Simulation summary

## CuAl2 in I4/mcm, Sn migration by the vacancy mechanism, on Al's site, paired with a vacancy of Al
RPBE on r²SCAN geometries results
remark: not checked against measurements
vacancy–solute binding energy, positive for attraction: 0.28 eV

## TiB2 in P6/mmm, Mo migration by the vacancy mechanism, on Ti's site, paired with a vacancy of Ti
PBEsol on r²SCAN geometries results
remark: not checked against measurements; may not be converged with the cell's size
vacancy–solute binding energy, positive for attraction: 0.53 eV

## ditungsten carbide in P-31m, no. 162, vacancy-assisted titanium migration, on W's site, paired with a vacancy of W
r2SCAN results
remark: not checked against measurements
vacancy–solute binding energy, positive for attraction: 0.04 eV

## RuTi intermetallic in Pm-3m, no. 221, vacancy-assisted aluminum migration, on Ti's site, paired with a vacancy of Ti
PBEsol on r²SCAN geometries results
remark: not checked against measurements
vacancy–solute binding energy, positive for attraction: -0.21 eV

## tantalum carbide in Fm-3m, no. 225, vacancy-assisted ruthenium migration, on C's site, paired with a vacancy of C
optB86b-vdW on r²SCAN geometries results
remark: not checked against measurements
vacancy–solute binding energy, positive for attraction: 0.12 eV

## Ti in P63/mmc, Co migration by the vacancy mechanism, on Ti's site, paired with a vacancy of Ti
r2SCAN results
remark: not checked against measurements
vacancy–solute binding energy, positive for attraction: 0.27 eV

## nickel monosilicide in Pnma, no. 62, vacancy-assisted palladium migration, on Si's site, paired with a vacancy of Si, axes b < a < c
r2SCAN results
remark: not checked against measurements; may not be converged with the cell's size; the host rearranges differently round the pair and the lone vacancy
vacancy–solute binding energy, positive for attraction: -0.03 eV

## titanium carbide in Fm-3m, no. 225, vacancy-assisted silicon migration, on Ti's site, paired with a vacancy of Ti
optB86b-vdW on r²SCAN geometries results
remark: not checked against measurements
vacancy–solute binding energy, positive for attraction: 0.85 eV

## tantalum disilicide in P6222, no. 180, vacancy-assisted gold migration, on Ta's site, paired with a vacancy of Ta
r2SCAN results
remark: not checked against measurements
vacancy–solute binding energy, positive for attraction: 0.29 eV

## nickel monoaluminide in Pm-3m, no. 221, vacancy-assisted titanium migration, on Al's site, paired with a vacancy of Al
RPBE on r²SCAN geometries results
remark: not checked against measurements
vacancy–solute binding energy, positive for attraction: 0.13 eV

## cobalt disilicide in Fm-3m, no. 225, vacancy-assisted tungsten migration, on Co's site, paired with a vacancy of Co
PBEsol on r²SCAN geometries results
remark: not checked against measurements
vacancy–solute binding energy, positive for attraction: 0.95 eV

## Ti2N in P42/mnm, Pt migration by the vacancy mechanism, on Ti's site, paired with a vacancy of Ti
RPBE on r²SCAN geometries results
remark: not checked against measurements
vacancy–solute binding energy, positive for attraction: 0.55 eV

## hafnium carbide in Fm-3m, no. 225, vacancy-assisted copper migration, on C's site, paired with a vacancy of C
optB86b-vdW on r²SCAN geometries results
remark: not checked against measurements
vacancy–solute binding energy, positive for attraction: 0.14 eV

## titanium trialuminide in I4/mmm, no. 139, vacancy-assisted sodium migration, on Al's site, paired with a vacancy of Al
RPBE on r²SCAN geometries results
remark: not checked against measurements; the host rearranges differently round the pair and the lone vacancy
vacancy–solute binding energy, positive for attraction: 0.02 eV

## TiN in Fm-3m, Cu migration by the vacancy mechanism, on Ti's site, paired with a vacancy of Ti
r2SCAN results
remark: not checked against measurements
vacancy–solute binding energy, positive for attraction: -0.02 eV

## Ti2CN in I41/amd, Ru migration by the vacancy mechanism, an ordered alloy, on Ti's site, paired with a vacancy of Ti
RPBE on r²SCAN geometries results
remark: not checked against measurements
vacancy–solute binding energy, positive for attraction: 0.29 eV